DFT results

Si(111) terminated with one H per outermost Si atom, etch step (*Si)GeHF2 + H2O(g) → *SiH + GeHF2(OH)(g) (H2O breaking the last Ge-Si back bond), 1.15 nm² supercell / HSE06-D3(BJ)//r²SCAN+rVV10 (remark: not checked against measurements) / adsorption energy E_ads prior to reaction, with negative values for exothermic adsorption: -0.22 eV / overall reaction energy, separated reactants to separated products: 0.32 eV / energy of reaction from the isolated reactants to the adsorbed products, without desorption: 0.06 eV / energy change on desorption of the gaseous product: 0.26 eV
amorphous SiO2 with a surface OH density of 4.1 nm⁻², reaction O-H* + SiH(NMe2)3 → O-Si(NMe2)3* + H2 (first ligand exchange), cell area 1.45 nm² / rev-vdW-DF2//r²SCAN+rVV10 (remark: not checked against measurements; one patch of a glass that a learned potential made) / binding energy of the reactant to the surface (negative if bound): -1.26 eV / overall reaction energy ΔE (isolated reactants → isolated products): -1.73 eV / overall reaction energy at the most favourable site found (isolated reactants → isolated products): -2.04 eV / E(adsorbed products before desorption) − E(separated reactants): -1.56 eV